Computed values

According to r2SCAN meta-GGA, the (001) surface of ZrMoSi in Pnma (16.3 Å film) has a surface energy of 2.53 J m⁻².
According to N12, HfMoO4 in I41/amd has a reciprocal of the direction-averaged inverse hole effective mass of 2.201 m_0 and a highest spin magnetic moment among all atomic sites of 1.710 μB.